Calculated properties

* hydroxylated (0001) surface of hexagonal La₂O₃ with 10.0 OH groups per nm², C atom (in C4H10AlO; bonded to 3 H and C; one of 2 alike) of the adsorbed product of the step O-H* + AlMe2(OiPr) → O-AlMe(OiPr)* + CH4, surface coverage 0.83 nm⁻²: r2SCAN ΔSCF on r2SCAN+rVV10 geometries (remark: not checked against measurements; one of several forms of this termination; the surface is metastable, as it has a lower form; the product may have lower forms; a little less sure, as it converged slowly) core-level C 1s binding-energy shift (relative to C bonded to 3 H and C in gaseous AlMe2(OiPr)) -1.31 eV, final-state (screening) part of the C 1s shift (relative to C bonded to 3 H and C in gaseous AlMe2(OiPr)) -0.90 eV
* O-deficient site (V_O) with added N close to the a-ZrO₂/a-Al₂O₃ interface, at a depth of 0.1 Å in amorphous Al₂O₃ from interface 1: TASK (remark: one site in one model; includes a wider rearrangement of the stack; the same calculation in HSE06 missed its lab check) transition level above valence band of amorphous ZrO2 (+1/-1) 1.45 eV